Q: What does rVV10 give for PbCl₄ (C2/c) (at 3 GPa)?
A: The calculated VBM–CBM gap is 0.99 eV.